{"compound": "MgV₂O₂F₆", "space_group": "#1", "method": "derived from the RPA on the spins' coupling (on r²SCAN+U's orbitals)", "remark": "too small to rank the orders", "ΔE_RPA = E(FM) − E(lowest antiparallel order) [meV per magnetic atom]": 0.1}
{"compound": "Mn₂GeO₄", "space_group": "#55", "method": "derived from the RPA on the spins' coupling (on r²SCAN+U's orbitals)", "ΔE_RPA = E(FM) − E(lowest antiparallel order) [meV per magnetic atom]": 71}